Computed values

formula & case & theory & remark & C 1s core ionization energy (relative to the vacuum level of the surface with no adsorbate, calibrated using one experimental peak) [eV] \\
\hline
hydroxylated monoclinic (-111) HfO$_{2}$ with surface densities of 2.3 × 10¹⁴ cm⁻² terminal OH, 2.3 × 10¹⁴ cm⁻² bridging OH and 2.3 × 10¹⁴ cm⁻² H$_{2}$O & C atom (in C4H13N2Si; bonded to 3 H and N; one of 4 alike) of the adsorbed product of the step O-H* + SiH(NMe2)3 → O-SiH(NMe2)2* + HNMe2, areal coverage of 0.76 per square nanometer & HSE06 ΔSCF on r2SCAN+rVV10 geometries & its lab check passed, but had no case like this; the product may have lower forms & 290.32 \\
F/a-SiO$_{2}$ at 4.1 F atoms nm⁻² & C atom (bonded to 3 H and C; one of 3 alike) of intact adsorbed (3-aminopropyl)triethoxysilane, areal coverage of 0.69 per square nanometer & PBEsol ΔSCF on r2SCAN+rVV10 geometries & its lab check passed, but had no case like this; one small patch, and a learned potential made the glass; the surface is metastable, as it has a lower form & 290.93 \\